Simulation summary

Task: estimate the DFT-PBEsol result for the (10-10) surface of In2AlP3 [P-3m1] (6.5 Å film).
Answer: average nearest-neighbor distance 2.531 angstrom, slab thickness between the outermost nuclei 6.795 angstrom and separation of the closest pair of atoms 2.396 angstrom

Task: estimate the r2SCAN+rVV10 result for a 2D sheet of α-tin monoxide [P4/nmm] (thickness of 3 layers).
Answer: average nearest-neighbor distance 2.221 angstrom, geometric thickness (center to center of the outermost atoms) 11.93 angstrom and mean interlayer distance 4.798 angstrom

Task: estimate the DFT (r2SCAN) result for the (001) surface of rock-salt AgCl [Fm-3m] (10.9 Å film).
Answer: average nearest-neighbor distance 2.742 angstrom, slab thickness between the outermost nuclei 8.494 angstrom and separation of the closest pair of atoms 2.714 angstrom

Task: estimate the DFT-PBEsol result for a (10-10) slab of PtCrTe2 [P-3m1] (thickness t = 10.9 Å).
Answer: average nearest-neighbor distance 2.719 angstrom, slab thickness between the outermost nuclei 10.08 angstrom and separation of the closest pair of atoms 2.685 angstrom

Task: estimate the DFT-PBEsol result for a (001) slab of krutaite (copper diselenide) (thickness t = 12.1 Å).
Answer: average nearest-neighbor distance 2.403 angstrom, slab thickness between the outermost nuclei 10.43 angstrom and separation of the closest pair of atoms 2.357 angstrom

Task: estimate the r2SCAN+D3(BJ) result for a 2D sheet of α-mercuric iodide [P42/nmc] (thickness of 3 layers).
Answer: average nearest-neighbor distance 2.827 angstrom, geometric thickness (center to center of the outermost atoms) 16.25 angstrom and mean interlayer distance 6.347 angstrom

Q: What does DFT (r2SCAN) give for a (100) slab of Al2GaSbAs2 [I-4m2] (thickness t = 6.3 Å)?
A: The average nearest-neighbor distance is 2.491 angstrom, the slab thickness between the outermost nuclei is 4.870 angstrom and the separation of the closest pair of atoms is 2.449 angstrom.

Task: estimate the DFT-PBE result for a (001) slab of Nb2TaC3 [Immm] (thickness t = 14.3 Å).
Answer: average nearest-neighbor distance 2.187 angstrom, slab thickness between the outermost nuclei 12.65 angstrom and separation of the closest pair of atoms 2.090 angstrom

Task: estimate the DFT-PBEsol result for the (11-20) surface of GaAlPSb [P3m1] (8.2 Å film).
Answer: average nearest-neighbor distance 2.416 angstrom, slab thickness between the outermost nuclei 7.279 angstrom and separation of the closest pair of atoms 2.319 angstrom

Q: What does PBE+D3(BJ) give for a 2D sheet of Bi2SSeTe [R3m] (1 monolayer)?
A: The average nearest-neighbor distance is 2.894 angstrom, the geometric thickness (center to center of the outermost atoms) is 7.198 angstrom and the length of lattice vector a is 4.166 angstrom.

Q: What does DFT-PBEsol give for a (100) slab of NiFeMn [I4mm] (thickness t = 3.6 Å)?
A: The average nearest-neighbor distance is 2.371 angstrom, the slab thickness between the outermost nuclei is 2.956 angstrom and the separation of the closest pair of atoms is 2.228 angstrom.

Q: What does DFT (r2SCAN) give for a (11-20) slab of InBP2 [P3m1] (thickness t = 3.6 Å)?
A: The average nearest-neighbor distance is 2.028 angstrom, the slab thickness between the outermost nuclei is 2.610 angstrom and the separation of the closest pair of atoms is 1.870 angstrom.

Task: estimate the DFT-PBE result for a (010) slab of WTa [Cmmm] (thickness t = 11.6 Å).
Answer: average nearest-neighbor distance 2.758 angstrom, slab thickness between the outermost nuclei 9.284 angstrom and separation of the closest pair of atoms 2.709 angstrom

Q: What does DFT-PBE give for a (001) slab of WHfO4 [P21] (thickness t = 15.6 Å)?
A: The average nearest-neighbor distance is 2.038 angstrom, the slab thickness between the outermost nuclei is 14.69 angstrom and the separation of the closest pair of atoms is 1.927 angstrom.

Task: estimate the DFT (r2SCAN) result for a (110) slab of γ-copper(I) iodide [F-43m] (thickness t = 19.0 Å).
Answer: average nearest-neighbor distance 2.576 angstrom, slab thickness between the outermost nuclei 17.34 angstrom and separation of the closest pair of atoms 2.526 angstrom

Task: estimate the DFT-PBEsol result for a (10-10) slab of C14 Cr2Ta (thickness t = 4.2 Å) (remark: doubtful).
Answer: average nearest-neighbor distance 2.365 angstrom, slab thickness between the outermost nuclei 2.460 angstrom and separation of the closest pair of atoms 2.145 angstrom